First-principles data

amorphous indium gallium zinc oxide with an atomic ratio of In:Ga:Zn = 1:4:1, O atom (neighbours Ga at 1.88 Å (which has 5 O), Ga at 1.91 Å (6 O), Ga at 2.02 Å (5 O)), pristine, quenched model 1, 1 eV broadening, energies calibrated against the measured ZnO peak | LAK with a full core hole on r²SCAN geometries (remark: not checked against measurements; a learned potential made the glass) | oxygen K-edge photoabsorption cross section at peak 1 of 2 1.25 Mb | peak absorption cross section at the oxygen K edge (2nd peak out of 2) 0.87 Mb